Computed values

PbAl2O4 (#40)
functional: DFT-r2SCAN
theoretical electronic band gap: 4.17 eV

Cs2MgBeCl6 (#164)
functional: DFT-r2SCAN
theoretical electronic band gap: 5.96 eV